Calculated properties

TaFeNiPt [Pmmm] | r2SCAN | spectral position of the reflectivity minimum: 530 nm | minimum reflectance of the dip: 56 %